DFT results

crystal & space group & case & method & result \\
\hline
rhombohedral I₆Li₂Te & No. 148 & - & PET-MAD-S 1.6+D3(BJ) (machine-learned potential) & bulk modulus 14 GPa \\
tetragonal Sb₄Ta₅ & No. 87 & neutral tantalum vacancy (V_Ta) (13-fold site), supercell size: 27 atoms, chemical potential limit: Sb-rich & PET-MAD-S 1.6 (machine-learned potential) & formation energy E_f 0.98 eV \\